First-principles data

Crystal; Symmetry; Method; Result
Cm6TeO12; R-3; r²SCAN; average electron effective mass 0.60 m_0
TiMnIr2; Fm-3m; r²SCAN; "distance between the nearest manganese and iridium atoms 2.66 Å; distance between the nearest titanium and iridium atoms 2.66 Å"
Ca2TaPt3Si4; P-4m2; r²SCAN; mean atomic volume 17.9 Å3/atom
SnHg2Se4; I-4; r²SCAN+rVV10; "dE_g/dP -16.8 meV/GPa; calculated slope of E_g versus the natural logarithm of volume 0.59 eV; calculated derivative of the smallest direct gap with respect to ln V 0.59 eV; B 35.0 GPa"
SnZnRhNi; F-43m; r²SCAN; DOS at E_F with SOC 0.61 per eV per atom
La3NTe3; C2/m; r²SCAN+rVV10; "per-atom electron population of the occupied Te(5s) states 1.7; occupied Te 5s band center relative to the valence band maximum -10.31 eV; per-atom electron population of the occupied Te(5p) states 4.6; occupied Te 5p band center relative to the valence band maximum -1.92 eV"
Rh2MoZr3; P-3m1; r²SCAN; "R at λ = 450 nm 54 %; R at λ = 550 nm 53 %; R at λ = 633 nm 58 %; R at λ = 650 nm 59 %"
SnAl4Au3Ca2; P-4m2; r²SCAN; "interband ε_2 at 0.5 eV 92; interband ε_2 at 0.75 eV 39; interband ε_2 at 1 eV 28; interband ε_2 at 1.25 eV 19; interband ε_2 at 1.5 eV 13; interband ε_2 at 2 eV 19"
GaFe4Ti; F-43m; r²SCAN; "R at λ = 450 nm 56 %; R at λ = 550 nm 60 %; R at λ = 633 nm 57 %; R at λ = 650 nm 56 %"
AuScOSe; P2221; r²SCAN; formation energy per atom -1.95 eV atom⁻¹
NaClF2; R-3m; r²SCAN; "electron DOS effective mass 1.2 m_0; effective density of states at the conduction band edge at room temperature 3.2e+19 cm^-3; energy separation to the next conduction band 4.22 eV; effective hole mass 3.8 m_0; hole DOS mass m_dh 6.4 m_0; valence-band effective DOS at room temperature 4e+20 cm^-3"
Al9Co3U2; Cmcm; r²SCAN; "U 6d PDOS at E_F (states/eV/U atom) 0.24; U 5f PDOS at E_F (states/eV/U atom) 1.31; Co 3d PDOS at E_F (states/eV/Co atom) 0.31; Al 3p PDOS at E_F (states/eV/Al atom) 0.070"